Calculated properties

Within PET-OMat-S (machine-learned potential), Zr6Fe7 (R-3m, no. 166) is found to have an average volume per atom of 16 Å³ per atom.
CoNiB2 (Pm, no. 6) was studied in SevenNet-l3i5 (machine-learned potential), where its average volume per atom equals 8 Å³ per atom.
Sc4AsSe4 (I4/m, no. 87) was studied in HSE06, where its average volume per atom equals 22 Å³ per atom.
SrCa3Ge2S8 (C2, no. 5) was studied in PBEsol, where its average volume per atom equals 25 Å³ per atom.
Within r2SCAN, K2TiBrCl5 (I4mm) is found to have an average volume per atom of 27 Å³ per atom.
LiScIrSb (F-43m, no. 216) was studied in PBEsol, where its average volume per atom equals 16 Å³ per atom.
Within PET-OMat-S (machine-learned potential), AgAl3P2Te2 (P-4m2) is found to have an average volume per atom of 26 Å³ per atom.
Within PBEsol, Ni5AgAu2In16 (I222) is found to have an average volume per atom of 19 Å³ per atom.
CaPd3Al2 (P6/mmm) was studied in r2SCAN, where its average volume per atom equals 18 Å³ per atom.
Within PBEsol, ZrAg5 (C2/m, no. 12) is found to have an average volume per atom of 17 Å³ per atom.
Ta8Ir (I4/mmm, no. 139) was studied in PET-OMAD-S (machine-learned potential), where its average volume per atom equals 17 Å³ per atom.
Tm2Ni2Al (Immm, no. 71) was studied in r2SCAN (remark: doubtful), where its average volume per atom equals 18 Å³ per atom.